DFT results

## PtNiGe₂ in No. 31
DFT-r2SCAN results
density of states within about 0.4 eV of the Fermi level: 0.321 states/eV per atom